compound; space group; system; functional; remark; result
TaC; Fm-3m; Be migration by the vacancy mechanism, on C's site, paired with a vacancy of C, rich limits set by the pure elements or spontaneous vacancies, ignoring other compounds; r2SCAN; "this method missed its lab check; diffusion in real samples may be far faster"; "activation energy of diffusion with equilibrium vacancies, Ta-rich 2.76 eV; activation energy of diffusion with equilibrium vacancies, C-rich 3.39 eV"
ScAl; No. 221; Mg diffusing by the vacancy mechanism, Al sublattice, paired with V_Al, rich limits at the elemental references or the onset of spontaneous vacancy formation, other compounds not considered; optB86b-vdW on r²SCAN geometries; "the same calculation in r2SCAN missed its lab check; the whole cell distorts, so it may depend on the cell's size; an upper bound; diffusion in real samples may be far faster"; "activation energy of diffusion with equilibrium vacancies, Sc-rich 3.12 eV; activation energy of diffusion with equilibrium vacancies, Al-rich 4.07 eV"
Ag; No. 225; Li diffusing by the vacancy mechanism, occupying the Ag lattice site, associated with a missing Ag atom; r2SCAN; this method missed its lab check on differences between solutes; "diffusion activation energy at the equilibrium vacancy concentration 1.45 eV; extrinsic diffusion activation energy (fixed vacancy concentration) 0.61 eV"
Ni3Si; No. 221; vanadium diffusing by the vacancy mechanism, Ni sublattice, paired with V_Ni, rich limits at the elemental references or the onset of spontaneous vacancy formation, other compounds not considered; RPBE on r²SCAN geometries; "the same calculation in r2SCAN missed its lab check; an upper bound; diffusion in real samples may be far faster"; "activation energy of diffusion with equilibrium vacancies, Ni-rich 2.21 eV; activation energy of diffusion with equilibrium vacancies, Si-rich 1.65 eV"
WSi2; No. 139; Rh diffusing by the vacancy mechanism, W sublattice, paired with V_W, rich limits at the elemental references or the onset of spontaneous vacancy formation, other compounds not considered; RPBE on r²SCAN geometries; "the same calculation in r2SCAN missed its lab check; may not be converged with the cell's size; an upper bound; diffusion in real samples may be far faster"; "activation energy of diffusion with equilibrium vacancies, W-rich 8.91 eV; activation energy of diffusion with equilibrium vacancies, Si-rich 8.00 eV"
Ta2N; No. 162; Ca diffusing by the vacancy mechanism, Ta sublattice, paired with V_Ta, rich limits at the elemental references or the onset of spontaneous vacancy formation, other compounds not considered; r2SCAN; "this method missed its lab check; diffusion in real samples may be far faster"; "activation energy of diffusion with equilibrium vacancies, Ta-rich 6.21 eV; activation energy of diffusion with equilibrium vacancies, N-rich 4.67 eV"
W2C; No. 162; vanadium diffusing by the vacancy mechanism, W sublattice, paired with V_W, rich limits at the elemental references or the onset of spontaneous vacancy formation, other compounds not considered; optB86b-vdW on r²SCAN geometries; "the same calculation in r2SCAN missed its lab check; diffusion in real samples may be far faster"; "activation energy of diffusion with equilibrium vacancies, W-rich 4.24 eV; activation energy of diffusion with equilibrium vacancies, C-rich 4.16 eV"
RuTi; No. 221; Y diffusing by the vacancy mechanism, Ti sublattice, paired with V_Ti, rich limits at the elemental references or the onset of spontaneous vacancy formation, other compounds not considered; RPBE on r²SCAN geometries; "the same calculation in r2SCAN missed its lab check; an upper bound; diffusion in real samples may be far faster"; "activation energy of diffusion with equilibrium vacancies, Ru-rich 4.16 eV; activation energy of diffusion with equilibrium vacancies, Ti-rich 5.64 eV"
Ti3SiC2; No. 194; Mo diffusing by the vacancy mechanism, occupying the Si lattice site, associated with a missing Si atom; RPBE on r²SCAN geometries; "the same calculation in r2SCAN missed its lab check; diffusion in real samples may be far faster"; diffusion activation energy at the equilibrium vacancy concentration, bulk Si reference 2.91 eV
ZrSi2; No. 63; Co diffusing by the vacancy mechanism, on Zr's site, paired with a Zr vacancy, axes c < a < b, rich limits from the pure elements or spontaneous vacancy formation, competing phases ignored; RPBE on r²SCAN geometries; "the same calculation in r2SCAN missed its lab check; diffusion in real samples may be far faster"; "activation energy of diffusion with equilibrium vacancies, Zr-rich 5.84 eV; activation energy of diffusion with equilibrium vacancies, Si-rich 4.18 eV"
AuAl2; Fm-3m; K migration by the vacancy mechanism, on Al's site, paired with a vacancy of Al, rich limits set by the pure elements or spontaneous vacancies, ignoring other compounds; RPBE on r²SCAN geometries; "the same calculation in r2SCAN missed its lab check; may not be converged with the cell's size; diffusion in real samples may be far faster"; "activation energy of diffusion with equilibrium vacancies, Au-rich 0.64 eV; activation energy of diffusion with equilibrium vacancies, Al-rich 1.27 eV"
Ir; No. 225; Bi diffusing by the vacancy mechanism, occupying the Ir lattice site, associated with a missing Ir atom; PBEsol on r²SCAN geometries; the same calculation in r2SCAN missed its lab check on differences between solutes; "diffusion activation energy at the equilibrium vacancy concentration 3.80 eV; extrinsic diffusion activation energy (fixed vacancy concentration) 1.96 eV"
HfC; Fm-3m; Ir migration by the vacancy mechanism, on C's site, paired with a vacancy of C, rich limits set by the pure elements or spontaneous vacancies, ignoring other compounds; PBEsol on r²SCAN geometries; "the same calculation in r2SCAN missed its lab check; diffusion in real samples may be far faster"; "activation energy of diffusion with equilibrium vacancies, Hf-rich 2.81 eV; activation energy of diffusion with equilibrium vacancies, C-rich 4.03 eV"
TaN; No. 189; Cu diffusing by the vacancy mechanism, Ta sublattice, paired with V_Ta, rich limits at the elemental references or the onset of spontaneous vacancy formation, other compounds not considered; optB86b-vdW on r²SCAN geometries; "the same calculation in r2SCAN missed its lab check; may not be converged with the cell's size; diffusion in real samples may be far faster"; "activation energy of diffusion with equilibrium vacancies, Ta-rich 6.70 eV; activation energy of diffusion with equilibrium vacancies, N-rich 4.02 eV"
ZrB2; No. 191; Ge diffusing by the vacancy mechanism, Zr sublattice, paired with V_Zr, rich limits at the elemental references or the onset of spontaneous vacancy formation, other compounds not considered; optB86b-vdW on r²SCAN geometries; "the same calculation in r2SCAN missed its lab check; may not be converged with the cell's size; diffusion in real samples may be far faster"; "activation energy of diffusion with equilibrium vacancies, Zr-rich 9.22 eV; activation energy of diffusion with equilibrium vacancies, B-rich 6.06 eV"
Mo2C; Pbcn; Ag migration by the vacancy mechanism, on Mo's site, paired with a vacancy of Mo, axes a < c < b, rich limits set by the pure elements or spontaneous vacancies, ignoring other compounds; r2SCAN; "this method missed its lab check; diffusion in real samples may be far faster"; "activation energy of diffusion with equilibrium vacancies, Mo-rich 5.05 eV; activation energy of diffusion with equilibrium vacancies, C-rich 4.79 eV"
Ta2AlC; No. 194; Re diffusing by the vacancy mechanism, occupying the Al lattice site, associated with a missing Al atom; optB86b-vdW on r²SCAN geometries; "the same calculation in r2SCAN missed its lab check; diffusion in real samples may be far faster"; diffusion activation energy at the equilibrium vacancy concentration, bulk Al reference 4.20 eV
Ta2C; No. 164; Bi diffusing by the vacancy mechanism, Ta sublattice, paired with V_Ta, rich limits at the elemental references or the onset of spontaneous vacancy formation, other compounds not considered; optB86b-vdW on r²SCAN geometries; "the same calculation in r2SCAN missed its lab check; diffusion in real samples may be far faster"; "activation energy of diffusion with equilibrium vacancies, Ta-rich 8.21 eV; activation energy of diffusion with equilibrium vacancies, C-rich 7.21 eV"
HfB2; No. 191; Sn diffusing by the vacancy mechanism, Hf sublattice, paired with V_Hf, rich limits at the elemental references or the onset of spontaneous vacancy formation, other compounds not considered; r2SCAN; "this method missed its lab check; may not be converged with the cell's size; an upper bound; diffusion in real samples may be far faster"; "activation energy of diffusion with equilibrium vacancies, Hf-rich 9.68 eV; activation energy of diffusion with equilibrium vacancies, B-rich 6.47 eV"
W; Pm-3n; Li migration by the vacancy mechanism, on W's site, paired with a vacancy of W; r2SCAN; this method missed its lab check on differences between solutes; "diffusion activation energy at the equilibrium vacancy concentration 6.22 eV; extrinsic diffusion activation energy (fixed vacancy concentration) 2.45 eV"
Nb; No. 229; Hf diffusing by the vacancy mechanism, occupying the Nb lattice site, associated with a missing Nb atom; r2SCAN; this method missed its lab check on differences between solutes; "diffusion activation energy at the equilibrium vacancy concentration 3.08 eV; extrinsic diffusion activation energy (fixed vacancy concentration) 0.29 eV"
Al; No. 225; Ti diffusing by the vacancy mechanism, occupying the Al lattice site, associated with a missing Al atom; optB86b-vdW on r²SCAN geometries; the same calculation in r2SCAN missed its lab check on differences between solutes; "diffusion activation energy at the equilibrium vacancy concentration 1.96 eV; extrinsic diffusion activation energy (fixed vacancy concentration) 1.44 eV"
Nb4N3; No. 139; Mn diffusing by the vacancy mechanism, Nb sublattice, paired with V_Nb, rich limits at the elemental references or the onset of spontaneous vacancy formation, other compounds not considered; PBEsol on r²SCAN geometries; "the same calculation in r2SCAN missed its lab check; diffusion in real samples may be far faster"; "activation energy of diffusion with equilibrium vacancies, Nb-rich 5.40 eV; activation energy of diffusion with equilibrium vacancies, N-rich 3.36 eV"
Mo3Si; No. 223; Re diffusing by the vacancy mechanism, Mo sublattice, paired with V_Mo, rich limits at the elemental references or the onset of spontaneous vacancy formation, other compounds not considered; PBEsol on r²SCAN geometries; "the same calculation in r2SCAN missed its lab check; diffusion in real samples may be far faster"; "activation energy of diffusion with equilibrium vacancies, Mo-rich 5.21 eV; activation energy of diffusion with equilibrium vacancies, Si-rich 4.72 eV"
WC; No. 187; Pd diffusing by the vacancy mechanism, C sublattice, paired with V_C, rich limits at the elemental references or the onset of spontaneous vacancy formation, other compounds not considered; r2SCAN; "this method missed its lab check; an upper bound; diffusion in real samples may be far faster"; "activation energy of diffusion with equilibrium vacancies, W-rich 5.31 eV; activation energy of diffusion with equilibrium vacancies, C-rich 5.77 eV"
MoP; No. 187; Re diffusing by the vacancy mechanism, Mo sublattice, paired with V_Mo, rich limits at the elemental references or the onset of spontaneous vacancy formation, other compounds not considered; PBEsol on r²SCAN geometries; "the same calculation in r2SCAN missed its lab check; diffusion in real samples may be far faster"; "activation energy of diffusion with equilibrium vacancies, Mo-rich 6.40 eV; activation energy of diffusion with equilibrium vacancies, P-rich 4.88 eV"
HfN; No. 225; Be diffusing by the vacancy mechanism, Hf sublattice, paired with V_Hf, rich limits at the elemental references or the onset of spontaneous vacancy formation, other compounds not considered; RPBE on r²SCAN geometries; "the same calculation in r2SCAN missed its lab check; diffusion in real samples may be far faster"; "activation energy of diffusion with equilibrium vacancies, Hf-rich 3.65 eV; activation energy of diffusion with equilibrium vacancies, N-rich 2.88 eV"
RuAl; Pm-3m; Ir migration by the vacancy mechanism, on Al's site, paired with a vacancy of Al, rich limits set by the pure elements or spontaneous vacancies, ignoring other compounds; RPBE on r²SCAN geometries; "the same calculation in r2SCAN missed its lab check; an upper bound; the vacancy wasn't relaxed in its final electronic state; diffusion in real samples may be far faster"; "activation energy of diffusion with equilibrium vacancies, Ru-rich 5.03 eV; activation energy of diffusion with equilibrium vacancies, Al-rich 6.30 eV"
Ti2AlN; No. 194; Nb diffusing by the vacancy mechanism, occupying the Al lattice site, associated with a missing Al atom; optB86b-vdW on r²SCAN geometries; "the same calculation in r2SCAN missed its lab check; diffusion in real samples may be far faster"; diffusion activation energy at the equilibrium vacancy concentration, bulk Al reference 3.97 eV
Ru2Al3; No. 139; Y diffusing by the vacancy mechanism, Al sublattice, paired with V_Al, rich limits at the elemental references or the onset of spontaneous vacancy formation, other compounds not considered; r2SCAN; "this method missed its lab check; an upper bound; diffusion in real samples may be far faster"; "activation energy of diffusion with equilibrium vacancies, Ru-rich 3.40 eV; activation energy of diffusion with equilibrium vacancies, Al-rich 4.68 eV"
MoC; No. 187; Zn diffusing by the vacancy mechanism, C sublattice, paired with V_C, rich limits at the elemental references or the onset of spontaneous vacancy formation, other compounds not considered; optB86b-vdW on r²SCAN geometries; "the same calculation in r2SCAN missed its lab check; diffusion in real samples may be far faster"; "activation energy of diffusion with equilibrium vacancies, Mo-rich 3.35 eV; activation energy of diffusion with equilibrium vacancies, C-rich 3.80 eV"
OsAl; No. 221; Ta diffusing by the vacancy mechanism, from Ta_Os plus V_Os, ground-state pair has Ta moved to the Al sublattice, rich-limit chemical potentials from the elements or vanishing vacancy formation energy, competing compounds neglected; PBEsol on r²SCAN geometries; "the same calculation in r2SCAN missed its lab check; an upper bound; diffusion in real samples may be far faster"; "activation energy of diffusion with equilibrium vacancies, Os-rich 4.11 eV; activation energy of diffusion with equilibrium vacancies, Al-rich 3.40 eV"